DFT results

vacuum-separated ZrO2 (001) slab containing 6 cation planes and constructed from the non-centrosymmetric orthorhombic structure (space group Pca2_1), polar axis [001], (1×2) slab, 2 OH⁻/H⁺ adsorbed on the positive/negative faces and 1 Zr-site Ce per 53 Å² cell, dopants in the first cation layer of the positively polarized face by one-shot HSE06 on r2SCAN+rVV10 orbitals and geometries (remark: not checked against measurements; sensitive to the arrangement of H; the k-mesh can miss a band edge) => ionisation energy E_I on the P+ side 7.52 eV, ionization energy of the negative polar surface 6.60 eV, χ (P⁺ surface) 2.90 eV, electron affinity of the negative polar surface 1.98 eV, computed E_g (counting any surface states) 4.62 eV
unsupported (011) thin film of polar orthorhombic HfO2 (space group Pmn21) with a thickness of 5 metal-atom layers, indexed on a 3.4 × 5.1 × 3.8 Å cell, at -3% biaxial strain, bare, faces named by its polarization as cut by r2SCAN+rVV10 (remark: not checked against measurements; the film left that phase as it relaxed, and what it became depends on the search; the k-mesh can miss a band edge) => ionisation energy E_I on the P+ side 7.24 eV, ionization energy of the negative polar surface 7.24 eV, χ (P⁺ surface) 2.75 eV, electron affinity of the negative polar surface 2.75 eV, computed E_g (counting any surface states) 4.49 eV
vacuum-separated Hf0.5Zr0.5O2 (100) slab containing 6 cation planes and constructed from the non-centrosymmetric orthorhombic structure (space group Pca2_1), P ∥ c, alternating Hf/Zr planes, 1×2 supercell, unpassivated, 1 Zn_Hf + 1 V_O per 51 Å² cell, dopants in the topmost cation layer of the face with the lower pre-doping vacuum level by r2SCAN+rVV10 (remark: not checked against measurements; the k-mesh can miss a band edge) => vacuum level minus VBM at the face whose vacuum level was higher before doping 7.59 eV, surface ionization energy, face with the lower undoped-film vacuum level 7.40 eV, EA on the side with the higher vacuum level before dopant incorporation 3.50 eV, E_A at the face with the lower vacuum level prior to doping 3.31 eV, computed E_g (counting any surface states) 4.09 eV
free-standing (110) film of 10 cation layers cut from zinc blende (F-43m) ZnO, 3 HF adsorbed per side per 58 Å², (2×2) surface unit cell, indices of the 4.5 × 4.5 × 4.5 Å bulk cell by one-shot HSE06 on r2SCAN+rVV10 orbitals and geometries (remark: not checked against measurements; sensitive to the arrangement of H; the k-mesh can miss a band edge) => ionisation potential averaged over the two faces 7.55 eV, average electron affinity (EA) of the top and bottom surfaces 4.78 eV, computed E_g (counting any surface states) 2.78 eV
a free-standing (-111) film of 6 cation layers cut from monoclinic (P21/c) HfO2, with 2 H2O taken up on each face, doped with 2 Al for Hf and 1 O vacancy per 44 Å² cell, dopants in the middle layers by one-shot HSE06 on r2SCAN+rVV10 orbitals and geometries (remark: not checked against measurements; sensitive to the arrangement of H; the k-mesh can miss a band edge) => depth of the valence band maximum below the higher of the two surface vacuum levels 7.21 eV, ionisation energy I measured to the lower of the slab's two vacuum levels 7.17 eV, EA (higher-vacuum-level surface) 1.49 eV, E_vac − E_CBM on the side where the vacuum level is lower 1.45 eV, computed E_g (counting any surface states) 5.72 eV
a free-standing (110) film of 10 cation layers cut from zinc blende (F-43m) GaN, indexed on a 4.5 × 4.5 × 4.5 Å cell, 2×2 cell, with 6 H2O taken up on each face per 57 Å² cell by r2SCAN+rVV10 (remark: the same calculation in HSE06 missed its lab check; some molecules are loosely bound and turn easily; sensitive to the arrangement of H; the k-mesh can miss a band edge) => bulk-referenced ionization potential (average of the two surfaces) 5.20 eV
a free-standing (110) film of 6 cation layers cut from rutile (P42/mnm) TiO2, 2×1 cell, bare, doped with 1 Ta for Ti and 1 N for O per 38 Å² cell, dopants in the second cation layer by one-shot HSE06 on r2SCAN+rVV10 orbitals and geometries (remark: not checked against measurements; the k-mesh can miss a band edge) => ionization potential (IP) at the face nearest the dopants 8.14 eV, ionization energy at the surface far from the dopants 8.03 eV
freestanding (010)-oriented nonpolar Pbcn ZrO2 thin film with a thickness of 8 cation layers, clean slab, indexed to a 5.0 × 5.6 × 5.2 Å bulk cell by one-shot HSE06 on r2SCAN+rVV10 orbitals and geometries (remark: this method missed its lab check; the Pbcn crystal isn't quite a minimum; it may have no barrier to the lower form; only metastable; the k-mesh can miss a band edge) => bulk-referenced ionization potential (average of the two surfaces) 5.91 eV
freestanding (001)-oriented monoclinic Hf0.5Zr0.5O2 (P21/c) thin film with a thickness of 6 cation layers, Hf–Zr plane-alternated film, 2×1 periodicity, bare, 2 Y_Hf and 1 V_O per cell of area 53 Å², dopants in the surface cation layer on the lower-vacuum-level side of the undoped film by one-shot HSE06 on r2SCAN+rVV10 orbitals and geometries (remark: not checked against measurements; the k-mesh can miss a band edge) => vacuum level minus VBM at the face whose vacuum level was higher before doping 8.60 eV, surface ionization energy, face with the lower undoped-film vacuum level 7.43 eV, EA on the side with the higher vacuum level before dopant incorporation 3.50 eV, E_A at the face with the lower vacuum level prior to doping 2.33 eV, computed E_g (counting any surface states) 5.10 eV
a free-standing (111) film of 6 cation layers cut from polar orthorhombic (Pca21) ZrO2, polar axis c, 1×2 cell, with 2 × (OH⁻ added on the positive face and H⁺ added on the negative face), doped with 2 Y for Zr and 1 O vacancy per 92 Å² cell, dopants in the outermost cation layer at the polarization's positive face by one-shot HSE06 on r2SCAN+rVV10 orbitals and geometries (remark: not checked against measurements; sensitive to the arrangement of H; the k-mesh can miss a band edge) => ionisation energy E_I on the P+ side 7.33 eV, ionization energy of the negative polar surface 7.05 eV, χ (P⁺ surface) 1.82 eV, electron affinity of the negative polar surface 1.54 eV, computed E_g (counting any surface states) 5.51 eV
freestanding (110)-oriented rutile TiO2 (P42/mnm) film 6 cation layers thick, 2×1 cell, bare, 2 Lu on Ti sites and 1 O vacancy per 38 Å² cell, dopants in the outermost cation layer by one-shot HSE06 on r2SCAN+rVV10 orbitals and geometries (remark: not checked against measurements; the k-mesh can miss a band edge; 4f levels left out) => ionization potential (IP) at the face nearest the dopants 7.74 eV, ionization energy at the surface far from the dopants 8.28 eV
freestanding (-111)-oriented monoclinic Hf0.5Zr0.5O2 (P21/c) thin film with a thickness of 6 cation layers, Hf and Zr alternating by plane, bare surfaces, substitutional Be on Hf (1) and O vacancies (1) per 44 Å² cell, dopants in the middle of the film by one-shot HSE06 on r2SCAN+rVV10 orbitals and geometries (remark: not checked against measurements; the k-mesh can miss a band edge) => depth of the valence band maximum below the higher of the two surface vacuum levels 7.57 eV, ionisation energy I measured to the lower of the slab's two vacuum levels 7.24 eV, EA (higher-vacuum-level surface) 2.91 eV, E_vac − E_CBM on the side where the vacuum level is lower 2.57 eV, computed E_g (counting any surface states) 4.67 eV
vacuum-separated Hf0.5Zr0.5O2 (100) slab containing 6 cation planes and constructed from the non-centrosymmetric orthorhombic structure (space group Pca2_1), polar axis c, Hf and Zr in alternate planes, 1×2 cell, bare, doped with 1 La for Hf and 1 F for O per 51 Å² cell, dopants in the middle layers by r2SCAN+rVV10 (remark: not checked against measurements; the k-mesh can miss a band edge) => vacuum level minus VBM at the face whose vacuum level was higher before doping 7.49 eV, surface ionization energy, face with the lower undoped-film vacuum level 7.65 eV, EA on the side with the higher vacuum level before dopant incorporation 3.35 eV, E_A at the face with the lower vacuum level prior to doping 3.50 eV, computed E_g (counting any surface states) 4.14 eV
a free-standing (110) film of 4 cation layers cut from rutile (P42/mnm) TiO2, 2×1 cell, with 1 × (O replaced by 2 Cl) on each face per 38 Å² cell by one-shot HSE06 on r2SCAN+rVV10 orbitals and geometries (remark: not checked against measurements; the k-mesh can miss a band edge) => ionisation potential averaged over the two faces 8.99 eV
a free-standing (10-10) film of 6 cation layers cut from wurtzite (P63mc) AlN, 3×2 cell, bare, doped with 1 Lu for Al per 92 Å² cell, dopants in the middle layers by r2SCAN+rVV10 (remark: not checked against measurements; the k-mesh can miss a band edge; 4f levels left out) => depth of the valence band maximum below the higher of the two surface vacuum levels 5.85 eV, ionisation energy I measured to the lower of the slab's two vacuum levels 5.79 eV, EA (higher-vacuum-level surface) 2.67 eV, E_vac − E_CBM on the side where the vacuum level is lower 2.61 eV, computed E_g (counting any surface states) 3.18 eV
unsupported (01-11) film of hexagonal (P-3m1) La2O3, 6 cation layers thick, 8 H2O adsorbed per side per 55 Å², (2×1) surface unit cell, indices of the 3.9 × 3.9 × 6.1 Å bulk cell by r2SCAN+rVV10 (remark: not checked against measurements; some molecules are loosely bound and turn easily; sensitive to the arrangement of H; the k-mesh can miss a band edge) => ionisation potential averaged over the two faces 5.19 eV, average electron affinity (EA) of the top and bottom surfaces 0.96 eV, computed E_g (counting any surface states) 4.23 eV
freestanding (110)-oriented monoclinic Hf0.5Zr0.5O2 (P21/c) thin film with a thickness of 8 cation layers, alternating planes of hafnium and zirconium, uptake of 1 NH3 per 38 Å² cell on each face by one-shot HSE06 on r2SCAN+rVV10 orbitals and geometries (remark: not checked against measurements; sensitive to the arrangement of H; the k-mesh can miss a band edge) => depth of the valence band maximum below the higher of the two surface vacuum levels 5.57 eV, ionisation energy I measured to the lower of the slab's two vacuum levels 5.40 eV
a free-standing (001) film of 6 cation layers cut from α-PbO2-type (Pbcn) GeO2, indexed on a 4.3 × 5.3 × 4.8 Å cell, 2×1 cell, with 5 H2O taken up on each face per 46 Å² cell by r2SCAN+rVV10 (remark: not checked against measurements; some molecules are loosely bound and turn easily; sensitive to the arrangement of H; the k-mesh can miss a band edge) => ionisation potential averaged over the two faces 7.34 eV, average electron affinity (EA) of the top and bottom surfaces 4.15 eV, computed E_g (counting any surface states) 3.19 eV
freestanding anatase (I41/amd) TiO2 (101) slab with 6 cation layers, 2×1 in-plane supercell, bare slab, 2 Al replacing Ti plus 1 O vacancy in a 39 Å² cell, dopants in the film's middle layers by one-shot HSE06 on r2SCAN+rVV10 orbitals and geometries (remark: not checked against measurements; the k-mesh can miss a band edge) => depth of the valence band maximum below the higher of the two surface vacuum levels 8.50 eV, ionisation energy I measured to the lower of the slab's two vacuum levels 8.34 eV
a free-standing (110) film of 6 cation layers cut from rutile (P42/mnm) TiO2, 2×1 cell, bare, doped with 1 Mg for Ti and 1 O vacancy per 38 Å² cell, dopants in the outermost cation layer by one-shot HSE06 on r2SCAN+rVV10 orbitals and geometries (remark: not checked against measurements; the k-mesh can miss a band edge) => ionization potential (IP) at the face nearest the dopants 7.65 eV, ionization energy at the surface far from the dopants 8.23 eV
freestanding (001)-oriented monoclinic ZrO2 (P21/c) thin film with a thickness of 6 cation layers, p(2×1), clean surfaces, 1 Ge on Zr sites per 54 Å², dopants one cation layer below the surface by one-shot HSE06 on r2SCAN+rVV10 orbitals and geometries (remark: not checked against measurements; the k-mesh can miss a band edge) => ionization potential (IP) at the face nearest the dopants 8.85 eV, ionization energy at the surface far from the dopants 8.71 eV, χ (dopant-side surface) 3.55 eV, far-side electron affinity 3.41 eV, computed E_g (counting any surface states) 5.30 eV
vacuum-separated ZrO2 (010) slab containing 6 cation planes and constructed from the non-centrosymmetric orthorhombic structure (space group Pca2_1), c is the polar axis, 2×1 cell, bare, 1 Sr substituting Zr plus 1 missing O per 54 Å² cell, in the film's middle layers by r2SCAN+rVV10 (remark: not checked against measurements; the k-mesh can miss a band edge) => depth of the valence band maximum below the higher of the two surface vacuum levels 7.99 eV, ionisation energy I measured to the lower of the slab's two vacuum levels 6.80 eV, EA (higher-vacuum-level surface) 4.68 eV, E_vac − E_CBM on the side where the vacuum level is lower 3.49 eV, computed E_g (counting any surface states) 3.31 eV
vacuum-separated ZrO2 (111) slab containing 6 cation planes and constructed from the non-centrosymmetric orthorhombic structure (space group Pca2_1), polar axis c, with 1 × (OH⁻ added on the positive face and H⁺ added on the negative face), doped with 1 Si for Zr per 46 Å² cell, dopants in the outermost cation layer at the polarization's negative face by one-shot HSE06 on r2SCAN+rVV10 orbitals and geometries (remark: not checked against measurements; includes a lasting rearrangement of the host; sensitive to the arrangement of H; the k-mesh can miss a band edge) => ionisation energy E_I on the P+ side 7.29 eV, ionization energy of the negative polar surface 7.63 eV, χ (P⁺ surface) 2.27 eV, electron affinity of the negative polar surface 2.61 eV, computed E_g (counting any surface states) 5.02 eV
substrate-free (100) slab of 6 cation planes cut from body-centered tetragonal AlN (space group P42/mnm), 2 HF adsorbed per side per 33 Å², (2×1) surface unit cell, indices of the 5.3 × 5.3 × 3.1 Å bulk cell by one-shot HSE06 on r2SCAN+rVV10 orbitals and geometries (remark: this method missed its lab check; sensitive to the arrangement of H; the k-mesh can miss a band edge) => bulk-referenced ionization potential (average of the two surfaces) 9.10 eV